Calculated properties

## Sc2InN3 [Immm], sheared by +6.75% between the [100] and [010] axes
DFT (PBEsol) results
mean distance to the nearest neighbour: 2.227 Å
shortest distance from In to its first shell of neighbours: 2.271 Å
longest distance from In to its first shell of neighbours: 2.330 Å